DFT results

CaCd3S4 (space group Pm-3m), (310) surface; r²SCAN; E_surf 0.55 J/m2
(211) Al₆Ca₄O₁₃ surface (space group I4̄3m); r²SCAN; E_surf 1.45 J/m2
(001) Ga₂Nd₂SrO₇ surface (space group P4₂/mnm); r²SCAN; E_surf 1.11 J/m2
(201) Ga₂PtNa surface (space group Pnma); r2SCAN+rVV10; E_surf 0.91 J/m2
(100) AlMnTi₂ surface (space group Pmma), ISPIN = 1; r²SCAN; E_surf 2.18 J/m2
(111) Y₃RbF₁₀ surface (space group Fm3̄m); r²SCAN; E_surf 0.42 J/m2
(012) Al₉Cu₂Y₃ surface (space group Immm); r²SCAN; E_surf 1.38 J/m2
CrB-type YCo (space group Cmcm), (010) surface; r2SCAN+rVV10; E_surf 0.95 J/m2
(133̄) GaBeCuSeS₂ surface (space group Cc); r2SCAN+rVV10; E_surf 0.64 J/m2
Rb2CdSn2S4 (space group Iba2), (110) surface; r²SCAN; E_surf 0.14 J/m2
(101̄) SnSrAs₂ surface (space group C2/c); r2SCAN+rVV10 (remark: may be polar); E_surf 0.71 J/m2
(100) Zr₂LaN₄ surface (space group Fd3̄m); r²SCAN; E_surf 0.98 J/m2
(101̄1) Bi₂Au₃Ag surface (space group R3̄m); r2SCAN+rVV10; E_surf 0.95 J/m2
SrZn3Te4 (space group I-42m), (101) surface; r²SCAN; E_surf 0.28 J/m2
Be5Ge2Si3N10 (space group P21), (001) surface; r²SCAN; E_surf 1.29 J/m2
(011̄5) GaInCs₂F₆ surface (space group R3); r2SCAN+rVV10; E_surf 0.40 J/m2
(101̄1) Al₄NiBeO₈ surface (space group R3̄m); r2SCAN+U (remark: may be polar); E_surf 2.14 J/m2
(310) Th₃Sr₂Na₃F₁₈ surface (space group I4̄3m); r²SCAN (remark: perhaps lowered by a distortion); E_surf 0.69 J/m2
(110) InTlCl₂ surface (space group Fm3̄m); r2SCAN+rVV10; E_surf 0.28 J/m2
(011̄2) Au₂Ni₃Ca₃ surface (space group R3̄m), ISPIN = 1; r²SCAN; E_surf 1.02 J/m2
(102) CoFe₆Mn surface (space group P4/mmm); r²SCAN; E_surf 2.50 J/m2
(001) Bi₁₀Ti₆La₂Na surface (space group Fmmm); r2SCAN+rVV10; E_surf 0.18 J/m2
(100) ordered Mg₀.₅Cd₀.₅As₂ surface (space group F222); r²SCAN; E_surf 0.55 J/m2
(211) Sn₃As₂O surface (space group Cm); r²SCAN; E_surf 0.27 J/m2